- (101) surface of α-cristobalite SiO2 with 4.9 Q³ silanols per nm², reaction O-AlMe2* + AcOH → O-AlMe(OAc)* + CH4 (co-reactant's ligand exchange; following O-H* + AlMe3 → O-AlMe2* + CH4; the grafted Al is bonded to one O and one OH of the surface), periodic cell with a 1.63 nm² cross section: HSE06-D3(BJ)//r²SCAN+rVV10 with a ωB97M-V cluster correction (remark: r2SCAN+rVV10 missed its lab check on barriers) intrinsic activation energy (adsorbed state to transition state) 0.48 eV, transition-state energy relative to the separated reactants -0.49 eV, E(TS) − E(adsorbed products) 1.72 eV
- Ge(100)-(2×1), with one OH and one H on each dimer, and every OH on the same side of the row, reaction O-H* + InMe3 → O-InMe2* + CH4 (first ligand exchange), 1.28 nm² cell: rev-vdW-DF2//r²SCAN+rVV10 (remark: r2SCAN+rVV10 missed its lab check on barriers) ΔE‡ (from the adsorbed state) 0.74 eV, transition-state energy relative to the separated reactants -0.15 eV, reverse activation barrier measured from the adsorbed final state 1.63 eV, max(Ej − Ei) over all states i and later states j of the reaction path, including the desorbed state 0.74 eV
- (0001)-oriented beta-Si3N4 with surface concentrations of 6.0 NH2/nm2 and 6.0 NH/nm2, reaction B-N-H* + BCl3 → B-N-BCl2* + HCl (next cycle's ligand exchange; following N-H* + BCl3 → N-BCl2* + HCl and then N-BCl2* + NH3 → N-BCl(NH2)* + HCl and then N-BCl(NH2)* + NH3 → N-B(NH2)2* + HCl; the grafted B is bonded to one NH of the surface), periodic cell with a 1.50 nm² cross section: RPBE//r²SCAN+rVV10 (remark: r2SCAN+rVV10 missed its lab check on barriers) intrinsic activation energy (adsorbed state to transition state) 0.35 eV, transition-state energy relative to the separated reactants -0.35 eV, E(TS) − E(adsorbed products) 0.27 eV, overall barrier Eb (biggest climb from any state to a downstream state, up to and including desorption) 0.35 eV